{"compound": "Ti4CN3", "space_group": "R-3m", "system": "dilute Hf solute", "method": "r²SCAN", "Hf solution energy E_sol [eV]": -1.86, "enthalpy of solution of Hf at saturation [eV]": 0.40, "Hf solute misfit volume ΔV [Å3]": 5.2}
{"compound": "Co6Nb5Ta2", "space_group": "No. 166", "system": "isolated Hf solute atom", "method": "r²SCAN", "Hf solution energy E_sol [eV]": -0.23, "enthalpy of solution of Hf at saturation [eV]": 0.37, "Hf solute misfit volume ΔV [Å3]": 2.2}
{"compound": "Nb2V2C3", "space_group": "C2/m", "system": "dilute Hf solute", "method": "r²SCAN", "Hf solution energy E_sol [eV]": -1.02, "enthalpy of solution of Hf at saturation [eV]": 0.09, "Hf solute misfit volume ΔV [Å3]": 1.9}
{"compound": "beta-BW", "system": "isolated Hf solute atom", "method": "r²SCAN", "Hf solution energy E_sol [eV]": -1.65, "enthalpy of solution of Hf at saturation [eV]": 0.53, "Hf solute misfit volume ΔV [Å3]": 3.4}
{"compound": "N2ScTi", "space_group": "No. 166", "system": "isolated Hf solute atom", "method": "r²SCAN", "Hf solution energy E_sol [eV]": -2.93, "enthalpy of solution of Hf at saturation [eV]": 0.52, "Hf solute misfit volume ΔV [Å3]": 5.4}
{"compound": "D03 Ta3W", "space_group": "No. 225", "system": "isolated Hf solute atom", "method": "r²SCAN", "Hf solution energy E_sol [eV]": 0.40, "enthalpy of solution of Hf at saturation [eV]": 0.47, "Hf solute misfit volume ΔV [Å3]": 6.0}
{"compound": "MoW7", "space_group": "No. 229", "system": "isolated Hf solute atom", "method": "r²SCAN", "Hf solution energy E_sol [eV]": -0.24, "enthalpy of solution of Hf at saturation [eV]": 0.26, "Hf solute misfit volume ΔV [Å3]": 3.5}
{"compound": "CrW8", "space_group": "No. 139", "system": "isolated Hf solute atom", "method": "r²SCAN", "Hf solution energy E_sol [eV]": -0.33, "enthalpy of solution of Hf at saturation [eV]": 0.17, "Hf solute misfit volume ΔV [Å3]": 7.6}